| Crystal | Symmetry | System | Method | Remark | Formation enthalpy [eV] |
|---|---|---|---|---|---|
| InGaAl2P4 | Pmm2 | neutral In-on-Al antisite defect (In_{Al}), 64-atom cell, from the pure elements | MACE-MPA-0 (machine-learned potential) | - | 0.92 |
| LiBa3Ta2O9 | P-3m1 | neutral Ba vacancy defect (Vac_{Ba}) (site 1 of 2), 30-atom cell, from the pure elements | HSE06 hybrid DFT | doubtful: it includes the strain energy of another functional's geometry | 11.18 |
| HfTiMoPd | P4mm | neutral Mo vacancy defect (Vac_{Mo}), 32-atom cell, from the pure elements | r2SCAN meta-GGA | - | 2.31 |
| cadmium(II) iodide | - | neutral I vacancy defect (Vac_{I}) in a sheet, 36-atom cell, I-rich | MACE-MPA-0 (machine-learned potential) | - | 1.60 |
| Ti5Al2N3 | R-3m | neutral Ti vacancy (site 1 of 3), 40-atom cell, from the pure elements | HSE06 hybrid DFT | doubtful: it includes the strain energy of another functional's geometry | 3.48 |
| HfZrO2Se2 | Pmm2 | neutral Hf-on-Zr antisite defect (Hf_{Zr}), 24-atom cell, from the pure elements | rSCAN | doubtful: it includes the strain energy of another functional's geometry | -0.18 |
| Ti2Mo2S5Se3 | P3m1 | neutral S vacancy (site 4 of 5), 36-atom cell, from the pure elements | HSE06+D3(BJ) | doubtful: it includes the strain energy of another functional's geometry | 4.11 |
| Cd4HgTe5 | I-4m2 | neutral Hg-on-Cd antisite (site 1 of 2), 30-atom cell, from the pure elements | optB88-vdW | doubtful: it includes the strain energy of another functional's geometry | 0.76 |
| Ti2Pt2SSe7 | P3m1 | neutral S-on-Se antisite defect (S_{Se}) (site 2 of 7), 36-atom cell, from the pure elements | optB88-vdW | doubtful: it includes the strain energy of another functional's geometry | -0.51 |
| TiRuCoGe | F-43m | neutral Ge-on-Co antisite, 32-atom cell, from the pure elements | PET-OMat-S (machine-learned potential) | - | 2.30 |
| KTaS5 | P21/c | neutral S self-interstitial (S_{i}), 56-atom cell, from the pure elements | r2SCAN meta-GGA | - | 0.67 |
| Sc2CoNiGa10 | P4/mmm | neutral Ga vacancy defect (Vac_{Ga}) (next to 7 Ga, 2 Ni and 2 Sc), 28-atom cell, from the pure elements | HSE06 hybrid DFT | doubtful: it includes the strain energy of another functional's geometry | 0.99 |
| Sc8Te | P-62m | neutral Sc vacancy defect (Vac_{Sc}) (12-fold site), 27-atom cell, Sc-rich | DFT (PBEsol) | - | 1.94 |
| Sc8C3Se3O | R-3m | neutral N interstitial, 30-atom cell, from the pure elements | HSE06 hybrid DFT | doubtful: it includes the strain energy of another functional's geometry | -3.30 |
| TaZn7 | Fm-3m | neutral Zn vacancy (next to 2 Ta and 10 Zn), 32-atom cell, Ta-rich | DFT (PBEsol) | doubtful | 0.30 |
| Zn3Se2Te | P3m1 | neutral Se-on-Te antisite defect (Se_{Te}), 24-atom cell, from the pure elements | TM | doubtful: it includes the strain energy of another functional's geometry | -0.54 |
| K3Ag3Sb2 | R-3m | neutral Sb vacancy, 32-atom cell, from the pure elements | DFT-LDA | doubtful: it includes the strain energy of another functional's geometry | 2.48 |
| FeBi2F8 | C2/m | neutral Bi self-interstitial (Bi_{i}), 33-atom cell, from the pure elements | DFT (PBEsol) | - | 3.01 |
| WMo5Ir4Pt2 | Pmm2 | neutral Pt-on-Mo antisite defect (Pt_{Mo}) (site 3 of 5), 48-atom cell, from the pure elements | DFT (PBEsol) | - | 0.16 |
| BaMgAg | P4/nmm | neutral Mg vacancy defect (Vac_{Mg}), 24-atom cell, from the pure elements | DFT-LDA | doubtful: it includes the strain energy of another functional's geometry | 1.59 |
| BaNiRuGe2 | I-4m2 | neutral Ru-on-Ni antisite defect (Ru_{Ni}), 25-atom cell, from the pure elements | DFT (PBEsol) | - | 0.21 |
| Ba2CN2I2 | C2/m | neutral I-on-C antisite defect (I_{C}), 28-atom cell, from the pure elements | r2SCAN meta-GGA | - | 5.75 |
| ScAgGa | P31m | neutral Ga vacancy, 27-atom cell, from the pure elements | HSE06 hybrid DFT | doubtful: it includes the strain energy of another functional's geometry | 2.22 |
| NbWS4 | P1 | neutral W vacancy, 36-atom cell, from the pure elements | rVV10 | - | 5.23 |